1. ordered W0.5Mo1.5Nb in P4/mmm, #123: PET-OMAD-S (machine-learned potential) bulk modulus B0 226 GPa
2. RhCu4 in I4/m: PBEsol bulk modulus B0 189 GPa